DFT results

| Crystal | Space group | Theory | Remark | Formation energy from the elements [eV/atom] |
|---|---|---|---|---|
| monoclinic Mo₃S₂Se₆V | Pm, no. 6 | r2SCAN meta-GGA | doubtful: it includes the strain energy of another functional's geometry | -0.80 |
| monoclinic Al₃Ca₂Se₆ | C2/m, no. 12 | r2SCAN meta-GGA | - | -1.27 |
| hexagonal CuNbPt | P6̄m2, no. 187 | r2SCAN meta-GGA | - | -0.43 |
| rhombohedral Sb₃Se₈V | R3̄m, no. 166 | r2SCAN+D3(BJ) | - | -0.38 |
| monoclinic As₃P₃Sr₂ | Cm, no. 8 | OFR2 | doubtful: it includes the strain energy of another functional's geometry | -0.67 |
| MgZn5STe3Se2 | Pm | DFT (PBEsol) | - | -0.60 |
| monoclinic AgAu₇CuSn₂ | Cm, no. 8 | WC | doubtful: it includes the strain energy of another functional's geometry | -0.02 |
| GeBiGaTe4 | C2/m | rVV10 | - | -0.13 |
| TaRuCoZn | F-43m | SevenNet-0 (machine-learned potential) | - | -0.28 |
| GaAlSbP | Pm | DFT-LDA | - | -0.25 |
| orthorhombic Ag₂Cu₇ | Immm, no. 71 | r2SCAN+SOC | doubtful: it includes the strain energy of another functional's geometry | 0.06 |
| tetragonal GeMoO₈Y₂ | I4̄, no. 82 | r2SCAN meta-GGA | - | -2.91 |
| cubic AlAuScZn | F4̄3m, no. 216 | r2SCAN meta-GGA | - | -0.58 |
| monoclinic IrMo₃Pt₂ | P2/m, no. 10 | BEEF-vdW | doubtful: it includes the strain energy of another functional's geometry | -0.31 |
| Ta2RuAl3 | P63/mmc | r2SCAN meta-GGA | - | -0.50 |
| Cd4HgSTe4 | R3m | HSE06 hybrid DFT | - | -0.54 |